MnC₄O₅N (#15) by r²SCAN+rVV10 -> lattice energy (E_latt) 67.3 kJ/mol